Simulation summary

compound & system & theory & remark & mean ICOHP of the intact back bonds to Ag before the modification (surface Ag bonded to 1 F of the added atoms) [eV] & mean ICOHP of the intact back bonds to Ag after the modification (surface Ag bonded to 1 F of the added atoms) [eV] \\
\hline
initially bare Ag(111), after adsorbing 3.5 F per nm² & 0.86 nm² cell & r2SCAN+rVV10 & from a provisional projection & -0.62 & -0.58 \\